According to r2SCAN+rVV10, a surface Si atom (bonded to 2 Si and 3 Ti, and to O of the adsorbate; 0.2 Å below the adsorbate-free surface's top heavy atom) beside reacted O3 (split into 3 × O (on Si and Ti)) on clean C54-TiSi₂(001) (surface coverage 0.64 nm⁻²) (remark: the thin slab distorts; the surface is metastable, as it has a lower form; other products may be lower) has a silicon–silicon bond length of 2.41 Å, a shortest Si–Ti bond length of 2.54 Å, a Si-Ti bond length (max) of 2.60 Å and a Si(surface)-O(adsorbate) bond distance of 1.74 Å.